With DFT (PBEsol), we obtain for a sheet of ZrSSe (on the lattice of TiSSe) a density of states within about 0.2 eV of the Fermi level of 0.275 states/eV per atom.
With DFT (PBE), we obtain for La2PtAu (space group Amm2) (+3.6% shear strain between [010] and [100]) a density of states within about 0.2 eV of the Fermi level of 0.821 states/eV per atom.
Calculations on Ti4ZrN5 (space group No. 71) (under 1.5 GPa) with AM05 yield a density of states within about 0.2 eV of the Fermi level of 0.387 states/eV per atom.
Calculations on Ga2Pt2TiSr (space group No. 44) (under 0.5 GPa) with DFT (PBE) yield a density of states within about 0.2 eV of the Fermi level of 0.695 states/eV per atom.
With DFT-LDA, we obtain for Zn3Ti (space group No. 221) (constrained to the VZn3 lattice) a density of states within about 0.2 eV of the Fermi level of 0.725 states/eV per atom and a mean Fermi velocity of 3.748 10⁵ m/s.
Calculations on NiPt2Co (space group No. 47) with DFT (PBEsol) yield a density of states within about 0.2 eV of the Fermi level of 1.117 states/eV per atom, a mean Fermi velocity of 3.258 10⁵ m/s, a spin polarisation near the Fermi level of -53.51 % and a largest spin moment on one atom of 1.996 μB.
With DFT (PBEsol), we obtain for NiPtFe2 (space group No. 65) a density of states within about 0.2 eV of the Fermi level of 0.630 states/eV per atom, a mean Fermi velocity of 4.275 10⁵ m/s, a spin polarisation near the Fermi level of -39.00 %, a largest spin moment on one atom of 2.674 μB, a Drude plasma energy (mean over directions) of 5.946 eV and a resistivity times mean free path, ρλ (mean over directions) of 8.027 10⁻¹⁶ Ω m².
With optB86b-vdW, we obtain for Sn2CuCo (space group No. 164) (biaxially strained by -2.4% in the (11-20) plane) a density of states within about 0.2 eV of the Fermi level of 0.626 states/eV per atom, a mean Fermi velocity of 5.604 10⁵ m/s, an energy relative to the unstrained cell of 10.33 meV/atom and a mean in-plane stress, positive in tension of -3.992 GPa.
With DFT (PBEsol), we obtain for Sn2NiCu2Ag3 (space group No. 25) (biaxially strained by -0.75% in the (001) plane) a density of states within about 0.2 eV of the Fermi level of 0.338 states/eV per atom, an energy relative to the unstrained cell of 0.840 meV/atom and a mean in-plane stress, positive in tension of -1.087 GPa.
Calculations on Ni4CuAl5 (space group P4/m) with DFT-LDA (remark: doubtful: the average over energy may be far from the value at the Fermi level itself, and can even change the other way) yield a density of states within about 0.2 eV of the Fermi level of 0.336 states/eV per atom.
Calculations on Pb2HfTaO6 (space group P4/mmm) with DFT-LDA yield a density of states within about 0.2 eV of the Fermi level of 0.351 states/eV per atom.
With DFT (PBE), we obtain for Cu2Ir (space group No. 164) a density of states within about 0.2 eV of the Fermi level of 0.733 states/eV per atom and a mean Fermi velocity of 4.063 10⁵ m/s.